Calculated properties

According to PBEsol on r²SCAN geometries, solute Ir atoms in divanadium nitride (P-31m, no. 162) (element-rich limits at μ_i = μ_i(pure element) or where a vacancy formation energy reaches zero, other compounds neglected) (remark: the same calculation in r2SCAN missed its lab check) has an equilibrium activation energy for diffusion by the V vacancy mechanism, relative to its most stable site (V-rich limit) of 5.28 eV and an equilibrium activation energy Q for diffusion via V vacancies in the N-rich limit, measured from its lowest-energy site of 3.59 eV.

According to DFT-r2SCAN, solute Li atoms in vanadium nitride (P-6m2, no. 187) (element-rich limits at μ_i = μ_i(pure element) or where a vacancy formation energy reaches zero, other compounds neglected) (remark: this method missed its lab check; this route is in doubt) has an equilibrium activation energy for diffusion by the V vacancy mechanism, relative to its most stable site (V-rich limit) of 6.32 eV and an equilibrium activation energy Q for diffusion via V vacancies in the N-rich limit, measured from its lowest-energy site of 3.61 eV.